DFT results

With HSE, we obtain for K3ScH2F4 (C2/m) a density ρ of 2.206 g cm⁻³, a ⟨dNN⟩ of 2.210 Å, an a-axis length of 10.85 Å, a b-axis length of 6.272 Å, a c of 6.329 Å and a cell angle beta (conventional cell) of 122.9 deg.
With GGA-PBEsol, we obtain for Ga8N (I4/mmm) a density ρ of 6.400 g cm⁻³, a ⟨dNN⟩ of 2.311 Å, an a-axis length of 6.559 Å, a c of 6.898 Å and a mean nearest-neighbor distance dNN(Ga) of 2.344 Å.
Calculations on YRu4As6P6 (R-3) with r²SCAN yield a density ρ of 6.584 g cm⁻³, a ⟨dNN⟩ of 2.432 Å, an a-axis length of 11.70 Å, a c of 7.198 Å, an average distance between P and its 4 nearest neighbours of 2.402 Å and an average distance between As and its 4 nearest neighbours of 2.432 Å.
Calculations on Sc4TaP5 (Immm) with r²SCAN yield a density ρ of 4.751 g cm⁻³, a ⟨dNN⟩ of 2.600 Å, an a-axis length of 3.706 Å, a b-axis length of 5.226 Å, a c of 18.61 Å and an average distance between P and its 6 nearest neighbours of 2.622 Å.
With r²SCAN, we obtain for Sn6SiGe3 (R3m) a density ρ of 5.348 g cm⁻³, a ⟨dNN⟩ of 2.618 Å, an a-axis length of 4.388 Å, a c of 53.53 Å, an average distance between Ge and its 4 nearest neighbours of 2.646 Å and an average distance between Si and its 4 nearest neighbours of 2.593 Å.
With r²SCAN, we obtain for Ba2MgGa2As4 (C2/m) a density ρ of 5.276 g cm⁻³, a ⟨dNN⟩ of 2.687 Å, an a-axis length of 15.98 Å, a b-axis length of 4.069 Å, a c of 7.552 Å and a cell angle beta (conventional cell) of 108.9 deg.
With GGA-PBEsol, we obtain for Sr3Au2SnPb3 (Cm) a density ρ of 8.812 g cm⁻³, a ⟨dNN⟩ of 2.963 Å, an a-axis length of 11.65 Å, a b-axis length of 4.948 Å, a c of 9.510 Å and a cell angle beta (conventional cell) of 106.2 deg.
Calculations on InAlTe2S (Cm) with r²SCAN+D3(BJ) yield a density ρ of 4.909 g cm⁻³, a ⟨dNN⟩ of 2.523 Å, an a-axis length of 21.14 Å, a b-axis length of 4.070 Å, a c of 6.767 Å and a cell angle beta (conventional cell) of 94.21 deg.
Calculations on Mg4CdGeS4Te2 (Cm) with r²SCAN yield a density ρ of 4.320 g cm⁻³, a ⟨dNN⟩ of 2.625 Å, an a-axis length of 20.58 Å, a b-axis length of 3.894 Å, a c of 6.746 Å and a cell angle beta (conventional cell) of 108.8 deg.
With r²SCAN, we obtain for Mn4Al3GaGe4 (I4mm) a density ρ of 6.138 g cm⁻³, a ⟨dNN⟩ of 2.517 Å, an a-axis length of 5.480 Å, a c of 11.91 Å, an average distance between Ga and its 9 nearest neighbours of 2.666 Å and an average distance between Al and its 9 nearest neighbours of 2.664 Å.
With HSE, we obtain for Y2Ag2SeSTe2 (Cm) a density ρ of 5.949 g cm⁻³, a ⟨dNN⟩ of 2.807 Å, an average distance between Se and its 7 nearest neighbours of 3.033 Å and an average distance between S and its 7 nearest neighbours of 3.034 Å.
With r²SCAN+D3(BJ), we obtain for CuAgIrBr6 (R3) a density ρ of 6.199 g cm⁻³, a ⟨dNN⟩ of 2.538 Å, an a-axis length of 6.617 Å, a c of 17.87 Å, an average distance between Ag and its 6 nearest neighbours of 2.797 Å and an average distance between Cu and its 6 nearest neighbours of 2.620 Å.
Calculations on Pd6TeSe7 (Cm) with r²SCAN+D3(BJ) yield a density ρ of 7.902 g cm⁻³, a ⟨dNN⟩ of 2.489 Å, an a-axis length of 22.46 Å, a b-axis length of 3.777 Å, a c of 6.566 Å and a cell angle beta (conventional cell) of 95.46 deg.
Calculations on PbGeSn4S4TeSe (Cm) with r²SCAN yield a density ρ of 5.296 g cm⁻³, a ⟨dNN⟩ of 2.650 Å, an a-axis length of 6.224 Å, a b-axis length of 18.04 Å, a c of 12.22 Å and a cell angle beta (conventional cell) of 95.26 deg.
With r²SCAN, we obtain for Ca3Ni7SiGe (R3m) a density ρ of 5.899 g cm⁻³, a ⟨dNN⟩ of 2.495 Å, an a-axis length of 5.184 Å, a c of 22.92 Å, an average distance between Si and its 6 nearest neighbours of 2.311 Å and an average distance between Ge and its 6 nearest neighbours of 2.343 Å.
Calculations on Mo2PtSe6 (C2/m) with r²SCAN+rVV10 yield a density ρ of 7.245 g cm⁻³, a ⟨dNN⟩ of 2.502 Å, an a-axis length of 14.27 Å, a b-axis length of 3.411 Å, a c of 8.597 Å and a cell angle beta (conventional cell) of 109.5 deg.
With r²SCAN, we obtain for Ag3Cu3Pt (Cmcm) a density ρ of 11.57 g cm⁻³, a ⟨dNN⟩ of 2.634 Å, an a-axis length of 3.962 Å, a b-axis length of 26.00 Å, a c of 3.955 Å and an average distance between Cu and its 8 nearest neighbours of 2.568 Å.
Calculations on TiNbSi (Ima2) with r²SCAN yield a density ρ of 5.913 g cm⁻³, a ⟨dNN⟩ of 2.588 Å, an a-axis length of 5.020 Å, a b-axis length of 6.153 Å, a c of 6.141 Å and an average distance between Ti and its 15 nearest neighbours of 3.001 Å.
With r²SCAN, we obtain for Ta3NbRu6 (Amm2) a density ρ of 13.16 g cm⁻³, a ⟨dNN⟩ of 2.624 Å, an a-axis length of 4.487 Å, a b-axis length of 4.486 Å, a c of 15.57 Å and an average distance between Ta and its 8 nearest neighbours of 2.687 Å.
With HSE, we obtain for Ba8ZnHg3O12 (P1) a density ρ of 7.109 g cm⁻³, a ⟨dNN⟩ of 2.286 Å, an a-axis length of 6.133 Å, a b-axis length of 6.583 Å, a c of 12.76 Å and an average distance between Zn and its 4 nearest neighbours of 2.014 Å.
With r²SCAN, we obtain for PdPtS4 (Fdd2) a density ρ of 6.690 g cm⁻³, a ⟨dNN⟩ of 2.164 Å, an a-axis length of 9.646 Å, a b-axis length of 11.33 Å, a c of 7.806 Å and an average distance between Pt and its 6 nearest neighbours of 2.507 Å.
With GGA-PBEsol, we obtain for Cu10AlZn3Ga2 (Amm2) a density ρ of 8.439 g cm⁻³, a ⟨dNN⟩ of 2.535 Å, an a-axis length of 5.396 Å, a b-axis length of 5.394 Å, a c of 13.49 Å and an average distance between Zn and its 12 nearest neighbours of 2.603 Å.
With r²SCAN, we obtain for K4In3GaS8 (P1) a density ρ of 3.078 g cm⁻³, a ⟨dNN⟩ of 2.566 Å, an a-axis length of 6.501 Å, a b-axis length of 6.506 Å, a c of 10.55 Å and an average distance between In and its 4 nearest neighbours of 2.478 Å.
With GGA-PBEsol, we obtain for BaLuAgS3 (Cmcm) a density ρ of 6.251 g cm⁻³, a ⟨dNN⟩ of 2.612 Å, an a-axis length of 4.031 Å, a b-axis length of 13.51 Å, a c of 10.07 Å and an average distance between Ag and its 4 nearest neighbours of 2.477 Å.
Calculations on ZrTi4Pt (Cmmm) with r²SCAN yield a density ρ of 7.543 g cm⁻³, a ⟨dNN⟩ of 2.773 Å, an a-axis length of 4.400 Å, a b-axis length of 14.02 Å, a c of 3.410 Å and an average distance between Ti and its 14 nearest neighbours of 3.015 Å.
With GGA-PBEsol, we obtain for Zr2TeSe3 (Cm) a density ρ of 6.915 g cm⁻³, a ⟨dNN⟩ of 2.770 Å, an a-axis length of 10.38 Å, a b-axis length of 3.645 Å, a c of 7.987 Å and a cell angle beta (conventional cell) of 119.6 deg.
Calculations on LaRu2AlInB (P4mm) with r²SCAN yield a density ρ of 7.702 g cm⁻³, a ⟨dNN⟩ of 2.419 Å, an average distance between Al and its 6 nearest neighbours of 2.646 Å and an average distance between In and its 6 nearest neighbours of 2.808 Å.
With r²SCAN, we obtain for Nb3VCr2Co2 (I4mm) (remark: doubtful: a missing or small moment may come from starting with too little spin, or none) a density ρ of 8.322 g cm⁻³, a ⟨dNN⟩ of 2.581 Å, an a-axis length of 4.300 Å, a c of 11.90 Å, an average distance between V and its 14 nearest neighbours of 2.771 Å and an average distance between Nb and its 14 nearest neighbours of 2.795 Å.
With r²SCAN, we obtain for TiMo2Si3Ge3 (C2) a density ρ of 6.956 g cm⁻³, a ⟨dNN⟩ of 2.564 Å, an a-axis length of 4.786 Å, a b-axis length of 8.237 Å, a c of 6.563 Å and a cell angle beta (conventional cell) of 90.11 deg.
Calculations on W2Co2Cu3Ni (Fmmm) with r²SCAN yield a density ρ of 12.58 g cm⁻³, a ⟨dNN⟩ of 2.442 Å, an a-axis length of 6.737 Å, a b-axis length of 7.074 Å, a c of 8.144 Å and an average distance between Co and its 12 nearest neighbours of 2.594 Å.
Calculations on In2AsSb (I-42d) with r²SCAN yield a density ρ of 5.578 g cm⁻³, a ⟨dNN⟩ of 2.703 Å, an a-axis length of 6.340 Å, a c of 12.63 Å and an average distance between As and its 4 nearest neighbours of 2.661 Å.
With r²SCAN, we obtain for Mg8RuRh3Ir2Au2 (Pm) a density ρ of 9.447 g cm⁻³, a ⟨dNN⟩ of 2.662 Å, an a-axis length of 7.642 Å, a b-axis length of 4.412 Å, a c of 7.648 Å and a cell angle beta (conventional cell) of 109.5 deg.